Simulation summary

K2C2O5 [P1]
functional: HSE
calculated least direct gap: 7.03 eV

Ca5Pt9Si4 [R-3m]
functional: r²SCAN
magnetic moment: 0.0 μB per atom